1. Zn5Cd2O7 [#160], neutral Vac_Zn (site 2 of 5), 42 atoms per supercell: DFT (r2SCAN) (remark: doubtful) total spin moment per cell 1.998 μ_B
2. MgZnSi2O6 [R3], neutral F interstitial, 40-atom cell: revPBE+D3(BJ) total spin moment per cell 1 μ_B, largest on-site spin moment 0.613 μ_B
3. InSc2N3 [#12], Pb_In, 25% Pb doping: DFT-PBEsol (remark: doubtful: the moment doesn't fit the electron count, so bands are partly filled on this k-mesh) total spin moment per cell 0.854 μ_B, largest on-site spin moment 0.195 μ_B
4. ZrSiC2 [P3m1], neutral C vacancy (next to 4 Zr), 32-atom cell: DFT (r2SCAN) (remark: doubtful: the moment doesn't fit the electron count, so bands are partly filled on this k-mesh) total spin moment per cell 1.312 μ_B, largest on-site spin moment 0.147 μ_B
5. Rb2Cs2Cl3Br [#25], neutral Vac_Cs (site 2 of 2), 32-atom supercell at +0.8% (100) epitaxial strain, {110} in tetragonal indexing: DFT-PBE total spin moment per cell 0.941 μ_B, largest on-site spin moment 0.120 μ_B
6. beryllium bromide (BeBr2) [#152], neutral Br_i, 27 atoms per supercell: DFT (LDA) total spin moment per cell 1 μ_B, largest on-site spin moment 0.301 μ_B
7. GeSi3O8 [#65], P_O (site 1 of 3), substitution level 1/16: DFT-PBE total spin moment per cell 1 μ_B, largest on-site spin moment 0.915 μ_B
8. YNbO4 [P2/c], Ca substituting for Y, 1 in 4: LDA+U (remark: doubtful: the moment doesn't fit the electron count, so bands are partly filled on this k-mesh) total spin moment per cell 0.881 μ_B, largest on-site spin moment 0.065 μ_B